First-principles data

- trigonal Hf₂Ru₅OsAl₄ (11-20) surface [P-3m1, no. 164]: r2SCAN (remark: on (11−20), next to Hf, Os and Ru) r²SCAN barrier height ΔE‡ for dissociating adsorbed N₂ 0.80 eV, N₂ dissociation TS energy (r2SCAN) -0.43 eV
- trigonal Hf₂Ru₅Ga₂ (11-20) surface [P-3m1, no. 164]: r2SCAN (remark: on (11−20), next to Hf and Ru) r²SCAN barrier height ΔE‡ for dissociating adsorbed N₂ 0.89 eV, E_ads(dissociated N₂, adjacent fragments, r2SCAN) -2.32 eV
- Li24CuZn7P4 [P3m1], (0001) surface: r2SCAN (remark: on the first side of (0001), next to Cu, Li and Zn) r²SCAN barrier height ΔE‡ for dissociating adsorbed N₂ 0.75 eV, N₂ dissociation TS energy (r2SCAN) -0.09 eV, E_ads(dissociated N₂, adjacent fragments, r2SCAN) -0.97 eV
- orthorhombic La₂Si₃ (013) surface [Imm2, no. 44]: r2SCAN (remark: on the LaSi side of (013), next to La and Si) r²SCAN barrier height ΔE‡ for dissociating adsorbed N₂ 0.93 eV, E_ads(dissociated N₂, adjacent fragments, r2SCAN) -2.21 eV, N₂ dissociation TS energy (r2SCAN) -0.12 eV
- tetragonal TiRu₂OsAl₂ (113) surface [P4/mmm, no. 123]: r2SCAN (remark: on (113), next to Al, Os and Ti) r²SCAN barrier height ΔE‡ for dissociating adsorbed N₂ 1.06 eV, r2SCAN E_act for surface dissociation of N₂ (gas-phase initial state) 0.02 eV, N₂ dissociation TS energy (r2SCAN) 0.02 eV
- orthorhombic LaCoGa (101) surface [Pnma, no. 62]: r2SCAN (remark: on (101), next to Co, Ga and La) r²SCAN barrier height ΔE‡ for dissociating adsorbed N₂ 1.09 eV, N₂ dissociation TS energy (r2SCAN) -0.28 eV, E_ads(dissociated N₂, adjacent fragments, r2SCAN) -2.45 eV
- ScCoGa [Pnma], (101) surface: r2SCAN (remark: on (101), next to Co, Ga and Sc) r²SCAN barrier height ΔE‡ for dissociating adsorbed N₂ 0.76 eV
- Ti5C4N [R-3m], (10-110) surface: r2SCAN (remark: on (1 0 −1 10), next to C and Ti) r²SCAN barrier height ΔE‡ for dissociating adsorbed N₂ 2.17 eV, r2SCAN E_act for surface dissociation of N₂ (gas-phase initial state) 1.90 eV, E_ads(dissociated N₂, adjacent fragments, r2SCAN) -0.25 eV, N₂ dissociation TS energy (r2SCAN) 1.900 eV